First-principles data

Task: estimate the SG4 result for ordered ZnS0.75Se0.25 [P-4m2] (at p = 16 GPa).
Answer: mean electronic relative permittivity 6.366, long-wavelength refractive index (mean over directions) 2.523 and birefringence (extraordinary less ordinary index) -0.006